Calculated properties

TiN(001)–monoclinic HfO$_2$(010)–TiN(001) sandwich structure, Hf atom (bonded to 5 O at 2.06 to 2.28 Å, 1 F at 2.10 Å and 1 N at 2.45 Å; bonded to the added F; 2.6 Å into the monoclinic HfO2(010) from the electrode's outer plane) at F on O's site (2.1 Å into the monoclinic HfO2(010) from the electrode's outer plane) in a stack / PBEsol ΔSCF on r2SCAN geometries (remark: atoms' shifts narrowly missed their lab check; one small model of the interface; the stack has a lower, rebuilt form; includes a wider rearrangement of the stack; atoms move off their sites; without the defect, a final state screened by an electron from the metal, up to 1 eV under the poorly screened one; a final state screened by an electron from the metal, up to 1 eV under the poorly screened one; the frozen core made Hf's shifts 21% too large in test molecules) / core-level Hf 4f binding-energy shift (relative to the same atom without the defect) 0.43 eV / initial-state part of the Hf 4f shift (relative to the same atom without the defect) 0.60 eV / final-state (screening) part of the Hf 4f shift (relative to the same atom without the defect) -0.17 eV
monoclinic HfO2 (P21/c), interstitial O next to interstitial O, charge -2, atom: Hf with 9 O at 2.06 to 2.74 Å, 2.1 Å from the defect / PBEsol ΔSCF on r2SCAN geometries (remark: such values missed their lab check, which had only other elements; the frozen core may make Hf's shifts 10 to 20% too large) / core-level Hf 4f binding-energy shift (relative to the perfect crystal) -0.64 eV
HfSiO4 (I41/amd), vacancy of Hf, charge 0, atom: Hf with 7 O at 1.97 to 2.23 Å, 3.7 Å from the defect / PBEsol ΔSCF on r2SCAN geometries (remark: such values missed their lab check, which had only other elements; the frozen core may make Hf's shifts 10 to 20% too large) / core-level Hf 4f binding-energy shift (relative to the perfect crystal) -0.29 eV
monoclinic HZO (Pc), N–C defect pair ($\mathrm{N_{O}}$–$\mathrm{C_{O}}$), polar orthorhombic phase, Hf and Zr in alternate (001) planes, charge -1, on the O site with 2 Hf at 2.12 to 2.24 Å and 2 Zr at 2.15 to 2.26 Å and the O site with 2 Zr at 2.04 to 2.16 Å and 1 Hf at 2.13 Å, atom: Hf with 5 O at 2.03 to 2.36 Å, 1 N at 2.07 Å and 1 C at 2.31 Å, 2.1 Å from the defect / r2SCAN ΔSCF (remark: such values missed their lab check, which had only other elements; the frozen core may make Hf's shifts 10 to 20% too large) / core-level Hf 4f binding-energy shift (relative to the perfect crystal) -1.20 eV / initial-state part of the Hf 4f shift (relative to the perfect crystal) -0.84 eV / final-state (screening) part of the Hf 4f shift (relative to the perfect crystal) -0.36 eV
amorphous Al$_2$O$_3$ with an amorphous HfO$_2$ overlayer, Hf atom (bonded to 5 O at 2.02 to 2.34 Å and 1 Hf at 3.43 Å; 1.9 Å from the defect's centre; 2.2 Å into the amorphous HfO2 from the interface) at an O vacancy (charge 0; 3.1 Å into the amorphous HfO2 from the interface) in a stack / PBEsol ΔSCF on HSE06 geometries (remark: atoms' shifts narrowly missed their lab check; one small model of the interface; the frozen core made Hf's shifts 21% too large in test molecules) / core-level Hf 4f binding-energy shift (relative to the same atom without the defect) 0.12 eV / initial-state part of the Hf 4f shift (relative to the same atom without the defect) 0.53 eV / final-state (screening) part of the Hf 4f shift (relative to the same atom without the defect) -0.41 eV